1. amorphous SiO$_2$ with a surface OH concentration of 4.1 × 10¹⁴ cm⁻², etch step (*O)3Si(OH) + FNO(g) → (*O)3SiF + OH(NO)(g) (FNO replacing OH), Si site with initial Si–O bond lengths of 1.59, 1.61, 1.64 and 1.65 Å, cell area 1.45 nm²: ωB97M-V//r2SCAN+rVV10 (remark: not checked against measurements; one patch of a glass that a learned potential made; one site of one small amorphous model; the surface is metastable, as it has a lower form) adsorption energy before reaction (negative if bound) -0.44 eV, reaction energy from the separated reactants to the separated products -0.56 eV, ΔE from separated reactants to adsorbed products, prior to desorption -0.75 eV, E$_{des}$ of the gaseous product 0.19 eV
2. clean monoclinic HfO$_2$(001) surface, etch step *HfBr2 + HBr(g) → *HfBr2-Br + H (on 1 O) (HBr splitting its H-Br bond; once the site has reacted with 2 HBr), in-plane supercell area: 1.06 nm2: r2SCAN+rVV10 (remark: not checked against measurements; the surface is metastable, as it has a lower form) adsorption energy before reaction (negative if bound) -0.33 eV
3. (111) surface of germanium with one Cl atop every top-layer Ge atom, etch step (*Ge)3GeCl + Cl(g) → (*Ge)2GeCl2 + *Ge• (Cl• breaking the Ge-Ge back bond), in-plane supercell area: 1.25 nm2: r2SCAN+rVV10 (remark: not checked against measurements; without the halogen atom's spin-orbit coupling) adsorption energy before reaction (negative if bound) -0.27 eV
4. β-Si$_3$N$_4$(0001) with respective NH$_2$ and NH surface densities of 6.0 and 6.0 nm⁻², reaction N-SiH3* + NH2 → N-SiH2* + NH3 (hydrogen abstraction by a radical; following N-H* + SiH3(NiPr2) → N-SiH3* + HNiPr2; the grafted Si is bonded to one NH of the surface), computational cell spanning 1.50 nm^2: RPBE//r2SCAN+rVV10 (remark: not checked against measurements; no other adsorption site was searched) reactant adsorption energy (negative if bound) 0.02 eV
5. Cl-covered Si(001)-2×1, reaction H2(g) + Cl* → H* + HCl(g) (exchange with a surface group; the two bonds swap partners) at a surface Si atom, 2.36 nm² cell: HSE06-D3(BJ)//r2SCAN+rVV10 (remark: not checked against measurements) adsorption energy before reaction (negative if bound) -0.05 eV, reaction energy from separated reactants to separated products 0.75 eV, energy of the adsorbed products relative to the separated reactants, before desorption 0.59 eV, product desorption energy 0.15 eV
6. clean platinum (111) surface, reaction Ru(dmbd)(CO)3 → C9H9O3Ru* + H* (dissociative adsorption; dmbd = 2,3-dimethylbutadiene), 1.07 nm² simulation cell: RPBE//r2SCAN+rVV10 (remark: not checked against measurements; its electronic state is in doubt) adsorption energy before reaction (negative if bound) 0.08 eV, E$_{rxn}$ (product vs. separated reactants) 0.51 eV
7. Cl-terminated Si$_{0.5}$Ge$_{0.5}$(100)-(2×1) surface with one Cl per dimer atom, etch step (*Ge)(*Si)SiCl2 + Cl2(g) → (*Si)SiCl3 + *GeCl (Cl2 breaking the Si-Ge back bond; once the site has reacted with 1 Cl2), in-plane supercell area: 1.22 nm2: ωB97M-V//r2SCAN+rVV10 (remark: not checked against measurements; includes the strain of a crowded layer; one random arrangement of the alloy) adsorption energy before reaction (negative if bound) -0.20 eV, product energy with respect to the separated reactants -2.01 eV
8. hydroxylated α-Al$_2$O$_3$(0001) with 15.3 bridging OH/nm², reaction O-H* + Si(nPr)Cl3 → O-Si(nPr)Cl2* + HCl (first ligand exchange), 1.37 nm² simulation cell: r2SCAN+rVV10 (remark: not checked against measurements) adsorption energy before reaction (negative if bound) -0.69 eV, reaction energy from separated reactants to separated products -0.23 eV, E$_{rxn}$ at the most stable site found (separated products vs. separated reactants) -0.46 eV, energy of the adsorbed products relative to the separated reactants, before desorption -0.73 eV, product desorption energy 0.49 eV
9. AlN(0001), with three F for every four top Al atoms, etch step *AlF2 + HCl(g) → *AlF2-Cl + H (on 1 N) (HCl splitting its H-Cl bond), 1.00 nm² cell: r2SCAN+rVV10 (remark: not checked against measurements; the polar slab has an unscreened field) adsorption energy before reaction (negative if bound) -1.29 eV
10. otherwise H-covered 4H-SiC(000-1), reaction C2H4(g) → C2H4* (addition to dangling bonds; one C atom bonds to each site) at two neighbouring top atoms (bare C and bare C), 0.98 nm² simulation cell: HSE06-D3(BJ)//r2SCAN+rVV10 (remark: not checked against measurements; a structure isn't fully relaxed; its electronic state is in doubt) adsorption energy before reaction (negative if bound) -0.28 eV
11. fluorinated β-Ga2O3(010), with 2.9 terminal F and 8.7 bridging F per nm², etch step HF(g) → F (on 1 Ga) + H (on 1 O) (HF splitting its H-F bond, starting over Ga and O), lateral cell size: 1.37 nm²: RPBE//r2SCAN+rVV10 (remark: not checked against measurements; the surface is metastable, as it has a lower form) reactant adsorption energy (negative if bound) -0.71 eV, energy of reaction (infinitely separated reactants to product) 0.07 eV, energy of the same dissociation (from the separated reactants to its lowest product found, which may be bonded otherwise than in the equation) -0.32 eV
12. hydroxylated h-La$_2$O$_3$(0001) with 10.0 OH/nm², reaction O-HfCl3* + H2O → O-HfCl2(OH)* + HCl (co-reactant's ligand exchange; following O-H* + HfCl4 → O-HfCl3* + HCl; the grafted Hf is bonded to one O and two OH of the surface), 1.20 nm² simulation cell: HSE06-D3(BJ)//r2SCAN+rVV10 (remark: not checked against measurements) adsorption energy before reaction (negative if bound) -0.93 eV, reaction energy from separated reactants to separated products 0.70 eV, energy of the adsorbed products relative to the separated reactants, before desorption 0.08 eV, product desorption energy 0.61 eV
13. β2 phase of the otherwise clean GaAs(001)-(2×4) surface, reaction PH3(g) + CH3* → PH2* + CH4(g) (exchange with a surface group; the molecule's H atom bonds to the surface group's C atom, and the rest of the molecule stays on the surface) at a surface Ga atom at the trench's edge, H bonded to a neighbouring As, A = 2.55 nm² per cell: rev-vdW-DF2//r2SCAN+rVV10 (remark: not checked against measurements) adsorption energy before reaction (negative if bound) -0.63 eV, reaction energy from separated reactants to separated products -0.14 eV, energy of the adsorbed products relative to the separated reactants, before desorption -0.35 eV, product desorption energy 0.20 eV